* baddeleyite-type HfO2, F(O)-La(Hf), charge -1, spin 1/2, on the O site with 3 Hf at a mean 2.08 Å, about C1 symmetry, nucleus: O with 4 Hf at 2.12 to 2.29 Å, 2.12 Å from the atom with the most spin: hybrid DFT (HSE06) (remark: this charge is never the stable one) isotropic ¹⁷O hyperfine coupling a -3.91 MHz, axial ¹⁷O hyperfine coupling b (A∥ = a + 2b) -7.17 MHz, quadrupole coupling eQVzz/h of ¹⁷O 0.36 MHz, field-gradient asymmetry η 0.75, net spin on the atom (in its Voronoi cell) 0.089 electrons, net p spin on the atom (in its PAW sphere) 0.021 electrons